Calculated properties

| Compound | Case | Functional | Remark | Quadrupole coupling C_Q of ¹¹⁵In [MHz] | Field-gradient asymmetry η |
|---|---|---|---|---|---|
| amorphous InGaZnO<sub>4</sub> | In atom (bonded to 5 O and 1 H; to 6 O without the defect; 2.25 Å from the defect) at an O vacancy holding one H (charge -1; as H on metal; the missing O was bonded to 3 In and 1 Ga; nearest metals In at 2.1 Å, In at 2.3 Å, Ga at 2.4 Å, In at 2.6 Å and Ga at 3.7 Å) | DFT-r2SCAN | such values missed their lab check, which had only other elements; a learned potential made the glass; metals trap two of the electrons, and in HSE06 such forms are almost never as stable as charge +1 | 315 | 0.49 |